Simulation summary

Within rSCAN, Sr substituting for K in K (Im-3m) (1 in 32) (remark: doubtful: it includes the strain energy of another functional's geometry) is found to have a ΔE_sub of 0.4 eV.
Within MACE-MPA-0 (machine-learned potential), Co substituting for Ir in RuIr (R-3m) (1 in 16) is found to have a ΔE_sub of 0.3 eV.
Within PBE+D3, a nitrogen atom occupying a carbon lattice site (N_{C}) (site 1 of 3) in SnSi₄C₅ (No. 119) (1 out of 25) (remark: doubtful: it includes the strain energy of another functional's geometry) is found to have a ΔE_sub of -0.6 eV.
A magnesium atom occupying a titanium lattice site (Mg_{Ti}) (site 1 of 3) in Al₂Ti₅C₃ MAX phase (1 out of 20) was studied in r²SCAN (remark: doubtful: it includes the strain energy of another functional's geometry), where its ΔE_sub equals 3.5 eV.
Within GGA-PBEsol, a chlorine atom occupying a selenium lattice site (Cl_{Se}) in K₂Se (No. 139) (+1.5% biaxial strain in the (001) plane, 1/8 doping) is found to have a ΔE_sub of -0.1 eV.
An indium atom occupying a silicon lattice site (In_{Si}) in NiCo₃Si₈ (No. 221) (1 out of 16) was studied in GGA-PBE, where its ΔE_sub equals 2.0 eV.
Within WC, a nitrogen atom occupying an oxygen lattice site (N_{O}) (site 2 of 5) in Zn₃Cd₂O₅ (No. 8) (1 out of 15) (remark: doubtful: it includes the strain energy of another functional's geometry) is found to have a ΔE_sub of 4.1 eV.
A lanthanum atom occupying a strontium lattice site (La_{Sr}) in Pd₅Sr (No. 191) (1 out of 6) was studied in PET-OMat-S (machine-learned potential), where its ΔE_sub equals -1.4 eV.
Within r²SCAN, an oxygen atom occupying a fluorine lattice site (O_{F}) (next to 1 Hg) in HgCs₂F₄ (No. 139) ((001) biaxial strain ε∥ = -1.5% (ordered-cell indexing), 1 of 20 sublattice sites) (remark: doubtful: it includes the strain energy of another functional's geometry) is found to have a ΔE_sub of 4.0 eV.
An arsenic atom occupying a sulfur lattice site (As_{S}) in Pb₄SSeTe₂ (No. 160) (1 out of 4) was studied in PET-OMat-S (machine-learned potential), where its ΔE_sub equals 1.3 eV.
A bromine atom occupying a sulfur lattice site (Br_{S}) (site 2 of 3) in WNbS₃Se (No. 156) (1 out of 12) was studied in PET-OMat-S (machine-learned potential) (remark: doubtful: it includes the strain energy of another functional's geometry), where its ΔE_sub equals 1.2 eV.
An arsenic atom occupying a germanium lattice site (As_{Ge}) (site 2 of 6) in PbSi₅Ge₆ (No. 156) (1 out of 18) was studied in LAK (remark: doubtful: it includes the strain energy of another functional's geometry), where its ΔE_sub equals 0.7 eV.
Within LDA, P substituting for Si (next to 4 Si) in SnSi7 (P-43m) (1 in 28) (remark: doubtful: it includes the strain energy of another functional's geometry) is found to have a ΔE_sub of 0.3 eV.
Within PET-OMat-S (machine-learned potential), an indium atom occupying a silver lattice site (In_{Ag}) in Al₃CuAg (No. 156) (1 out of 6) is found to have a ΔE_sub of 1.5 eV.
Within MACE-MPA-0 (machine-learned potential), a silicon atom occupying an indium lattice site (Si_{In}) in InGaN₂ (No. 166) (1 out of 7) is found to have a ΔE_sub of -1.4 eV.
Sn substituting for Sb (site 1 of 3) in In2AsSb (P3m1) (1 in 9) was studied in r²SCAN, where its ΔE_sub equals 1.0 eV.
Sb substituting for Ge in B20 RhGe (P213) (1 in 16) was studied in rev-vdW-DF2 (remark: doubtful: it includes the strain energy of another functional's geometry), where its ΔE_sub equals 0.8 eV.
Within PET-MAD-S 1.6 (machine-learned potential), a tin atom occupying a gallium lattice site (Sn_{Ga}) (site 1 of 2) in GaAg₂ (No. 189) (1 out of 9) is found to have a ΔE_sub of 0.3 eV.
Within PET-MAD-S 1.6 (machine-learned potential), substitutional hafnium (Hf_{Nb}) in Nb (No. 229) (1 out of 32) is found to have a ΔE_sub of 0.1 eV.
A tin atom occupying an indium lattice site (Sn_{In}) (site 1 of 2) in 3R-InSe (1 out of 14) was studied in SevenNet-l3i5+D3(BJ) (machine-learned potential), where its ΔE_sub equals 0.3 eV.
An arsenic atom occupying a sulfur lattice site (As_{S}) (site 2 of 3) in Hf₄S₇Se (No. 156) (1 out of 21) was studied in GGA-PBE (remark: doubtful: it includes the strain energy of another functional's geometry), where its ΔE_sub equals 2.9 eV.
Within MACE-MPA-0 (machine-learned potential), substitutional cadmium (Cd_{Zn}) in hcp Zn (1 out of 36) (remark: doubtful: it relaxed to a cell whose proportions differ from the given one's by over 8%) is found to have a ΔE_sub of 0.3 eV.
A cobalt atom occupying a nickel lattice site (Co_{Ni}) in NiPtSi₂ (No. 26) (1 out of 8) was studied in r²SCAN (remark: doubtful: it includes the strain energy of another functional's geometry), where its ΔE_sub equals -0.1 eV.
An arsenic atom occupying a silicon lattice site (As_{Si}) (site 4 of 4) in MoW₃Si₈ (No. 10) (1 out of 16) was studied in MACE-MPA-0 (machine-learned potential), where its ΔE_sub equals 1.5 eV.